Formula & System & Functional & Remark & Core-level Hf 4f7/2 binding-energy shift (relative to the substrate's own line) [eV] \\
\hline
fluorinated (001) surface of monoclinic HfO2 with a bridging F coverage of 7.6 nm⁻² & surface Hf atom (bonded to 4 O and 2 F, and to O of the adsorbate; 1.0 Å below the adsorbate-free surface's top heavy atom) beside intact adsorbed HCOOH, θ = 0.95 nm⁻² & HSE06 ΔSCF on r²SCAN+rVV10 geometries & its lab check passed, but had no case like this; one of several forms of this termination; the surface is metastable, as it has a lower form; less sure for a transition metal in a compound & 0.36 \\